First-principles data

monoclinic PtPdSe2S2 (P21), -1.5% uniaxial deformation along [100]
functional: rev-vdW-DF2
volume: 21.0 Å^3/atom

SrZr3O6 (R32), at 15 GPa
functional: r²SCAN
volume: 12.2 Å^3/atom